Calculated properties

We ran PBEsol + Boltzmann transport on B2 NiAl (space group Pm-3m) (remark: the same calculation in r2SCAN missed its lab check) and found that its electron mean free path λ at 295 K, from the ρλ product and the phonon-limited resistivity is 13.6 nm and its current-weighted electron mean free path at 295 K is 19.2 nm.